Compound	Method	Remark	Result
amorphous Ge26Se55.5S18.5	r2SCAN+D3	a learned potential made the glass	formation energy -0.160 eV/atom
a-Te$_{41}$As$_{23}$Sb$_{19}$Ge$_{17}$	r2SCAN with HSE06's shift	a learned potential made the glass	refractive index at 1550 nm 4.894
a-Ta$_2$O$_5$-SiO$_2$-HfO$_2$ (28.9 mol% HfO$_2$ and 25.8 mol% Ta$_2$O$_5$, balance SiO$_2$)	r2SCAN+rVV10	a learned potential made the glass	density 5.801 g/cm³; Young's modulus 83.2 GPa; mean coordination of the cations 5.01; mean bond length 1.886 Å; formation energy -3.12 eV/atom
a-In$_{0.59}$Sn$_{0.41}$O$_{1.705}$	r2SCAN+rVV10	a learned potential made the glass	density 6.749 g/cm³; Young's modulus 117 GPa; mean coordination of the cations 5.80; mean bond length 2.129 Å; formation energy -1.77 eV/atom
amorphous Ge50Si27La23 oxide	r2SCAN with HSE06's shift	a learned potential made the glass	calculated Tauc gap 5.28 eV; refractive index at 633 nm 1.737
a-Se$_{56}$As$_{22}$Ga$_{13}$Ag$_9$	r2SCAN	a learned potential made the glass	static dielectric constant 12.4
amorphous Si64B30Ge6 oxide	r2SCAN with HSE06's shift	a learned potential made the glass	calculated Tauc gap 7.07 eV; refractive index at 633 nm 1.456
amorphous Hf65Si35 oxynitride with 43% N	r2SCAN	a learned potential made the glass	static dielectric constant 17.4
a-SiO$_2$-CaO-Al$_2$O$_3$-TiO$_2$ (18.3 mol% CaO, 12.9 mol% TiO$_2$ and 7.5 mol% Al$_2$O$_3$, balance SiO$_2$)	r2SCAN	a learned potential made the glass	static dielectric constant 6.82
a-SiO$_2$-La$_2$O$_3$-B$_2$O$_3$ (20.5 mol% La$_2$O$_3$ and 7.7 mol% B$_2$O$_3$, balance SiO$_2$)	r2SCAN with HSE06's shift	a learned potential made the glass	refractive index at 633 nm 1.712
amorphous Ge23Te77	r2SCAN+rVV10	a learned potential made the glass	density 5.397 g/cm³; Young's modulus 19.4 GPa; mean coordination 2.58; mean bond length 2.701 Å; formation energy 0.0761 eV/atom
a-HfO$_2$-BaO-Al$_2$O$_3$ (33.3 mol% BaO and 14.9 mol% Al$_2$O$_3$, balance HfO$_2$)	r2SCAN with HSE06's shift	a learned potential made the glass	calculated Tauc gap 5.60 eV; refractive index at 633 nm 1.876
a-TiO$_2$-GeO$_2$-Ta$_2$O$_5$ (31.4 mol% GeO$_2$ and 4.7 mol% Ta$_2$O$_5$, balance TiO$_2$)	r2SCAN+rVV10	a learned potential made the glass	density 4.357 g/cm³; Young's modulus 92.5 GPa; mean coordination of the cations 5.08; mean bond length 1.886 Å; formation energy -2.79 eV/atom
a-Al$_{0.56}$Si$_{0.38}$Ti$_{0.06}$O$_{1.01}$N$_{0.47}$	r2SCAN	a learned potential made the glass	formation energy -2.385 eV/atom
a-Te$_{76}$Si$_{24}$	r2SCAN	a learned potential made the glass	static dielectric constant 13.4
amorphous Ge46As17Te24Se13	r2SCAN+rVV10	a learned potential made the glass	density 5.218 g/cm³; Young's modulus 34.8 GPa; mean coordination 3.11; mean bond length 2.562 Å; formation energy 0.0293 eV/atom